Cr-Ir compound CrIr3 in Pm-3m, substitutional Ti impurity at the Cr site, 1/8 substitution by DFT-r2SCAN => DOS near EF (about ±0.4 eV) 0.709 states/eV per atom, spin polarisation of the electronic states near the Fermi level 32.21 %, net spin magnetic moment per cell 9.606 μ_B, max. atomic spin moment ms 2.455 μ_B
ZnWSe4 in Pnc2 by DFT (LDA) => DOS near EF (about ±0.4 eV) 0.436 states/eV per atom
Hf3Te2 in I4/mmm by HSEsol => DOS near EF (about ±0.4 eV) 0.398 states/eV per atom
Hf-Co compound HfCo5 in F-43m by vdW-DF => DOS near EF (about ±0.4 eV) 1.372 states/eV per atom, spin polarisation of the electronic states near the Fermi level -67.10 %, max. atomic spin moment ms 1.569 μ_B